Calculated properties

According to optB86b-vdW, NaGaP₂S₆ (P312, trigonal) has an E_form of -0.53 eV per atom.

According to HSE06 hybrid DFT, Nd₃AlTi₃O₁₂ (P1, triclinic) (remark: 4f levels left out) has a theoretical VBM–CBM gap of 3.92 eV.